Computed values

crystal & symmetry & case & functional & remark & result \\
\hline
alpha-cristobalite SiO2 & P41212 & Ga substituting for Si, 25% Ga & GGA-PBEsol & doubtful & net spin moment of the cell 0.001 μB; largest spin moment on one atom 0.001 μB \\
Mo2S3Se & P-1 & In substituting for Mo (next to 4 S and 2 Se), 1 in 8 & MS2 & doubtful & net spin moment of the cell 0.498 μB; largest spin moment on one atom 0.344 μB \\
GeSi$_2$O$_6$ & C2 & neutral germanium monovacancy, cell size N$_{atoms}$ = 36 & GGA-PBEsol & - & net spin moment of the cell 4 μB \\
zirconium chloride (ZrCl$_4$) & P2/c & neutral chlorine monovacancy (2-fold site), cell size N$_{atoms}$ = 30 & optB88-vdW & - & net spin moment of the cell 1 μB; largest spin moment on one atom 0.506 μB \\